Computed values

S₂Se₂TaW, atomically thin sheet by r2SCAN (remark: doubtful) => work function 5.6 eV
MnP2GeTe6, sheet by LDA (remark: doubtful) => work function 4.6 eV
VSe₂ (vanadium diselenide), atomically thin sheet by PBEsol => work function 5.5 eV
HfMoTe4, sheet, -0.8% biaxial strain in its plane by PW91 => work function 5.1 eV
Zr2Sn2SSe7, sheet, +2.4% uniaxial strain in its plane, at right angles to a shortest lattice vector, other dimensions held by WC => work function 5.9 eV
S₂Se₂SnV, atomically thin sheet, on the lattice of SnHfS2Se2 by LDA => work function 6.0 eV
Hf₃Se₈V, atomically thin sheet by r2SCAN (remark: doubtful) => work function 5.5 eV
CuI₂O₂Sr₂, atomically thin sheet, +0.5% biaxial strain in its plane by PBEsol => work function 6.3 eV
Se₂Te₂VZr, atomically thin sheet by PBEsol (remark: doubtful) => work function 4.9 eV
HfNbS₄, atomically thin sheet, +2% biaxial strain in its plane by PBE => work function 5.4 eV
BrNiS, atomically thin sheet, +6% uniaxial strain along a shortest lattice vector by revPBE => work function 5.5 eV
MoO₆Te, atomically thin sheet by PBE (remark: doubtful) => work function 9.4 eV
MoNbS₆W, atomically thin sheet by r2SCAN => work function 6.0 eV
C (carbon), atomically thin sheet by r2SCAN+D4 (remark: doubtful) => work function 4.3 eV
Re2VS4Se2, sheet, +2% biaxial strain in its plane by PBEsol (remark: doubtful) => work function 4.2 eV
TaS₂ (tantalum disulfide), atomically thin sheet, +1.6% biaxial strain in its plane by LDA => work function 6.1 eV
S₂Se₂SnZr, atomically thin sheet, +2.4% biaxial strain in its plane by PBE => work function 6.1 eV
HfTe₅ (hafnium pentatelluride), atomically thin sheet by PBEsol => work function 4.4 eV
NbSnSe4, sheet, on the lattice of NbSnS4 by RPBE => work function 5.1 eV
BiNbSe₄, atomically thin sheet, -1.5% uniaxial strain in its plane, at right angles to a shortest lattice vector by LDA => work function 5.7 eV
Se₄VZr, atomically thin sheet by HSE06 (remark: doubtful: this k-mesh is coarse for a metal) => work function 6.2 eV
MoReS₄, atomically thin sheet by PBE => work function 4.5 eV
Se₂SnTe₂Ti, atomically thin sheet, on the lattice of HfSnSe2Te2 by r2SCAN (remark: doubtful) => work function 5.3 eV
ReS₃SeW, atomically thin sheet, +3% uniaxial strain in its plane, at right angles to a shortest lattice vector by rev-vdW-DF2 (remark: doubtful) => work function 4.7 eV